Computed values

formula  system  functional  remark  energy gain on adsorption of an isolated atom, E(slab) + E(free atom) − E(adatom/slab) [eV]
single Au atom adsorbed on Cu(100)  without surface reaction  PBEsol  the same calculation in r2SCAN+rVV10 missed its lab check  3.65
single Rh adatom on clean TaC(100)  without surface reaction  r²SCAN+rVV10  this method missed its lab check  4.73